DFT results

DFT-r2SCAN run on oxygen vacancy occupied by one hydrogen atom in amorphous InGaZnO4 (quench rate 270 K/ps), defect charge 0, H bridging Zn and In at 1.74 and 1.91 Å respectively, H to nearest O 2.85 Å (remark: a learned potential made the glass) finished: Bader charge of H = -0.45 e